Formula, Case, Theory, Remark, "⟨q_Bader⟩, added F, CN_Al = 1 [e]", Average F–Al bond length of added F bonded to 1 Al [angstrom]
initially pristine α-Al₂O₃(0001) with HF adsorbed at 0.7 nm⁻², 1.37 nm² cell, r2SCAN+rVV10, -, -0.89, 1.659
"AlN(0001), with NH2 on three in four of the top Al atoms and NH3 on the rest, after replacing 6.0 NH2 per nm² by F", 1.00 nm² cell, r2SCAN+rVV10, the polar slab has an unscreened field, -0.90, 1.694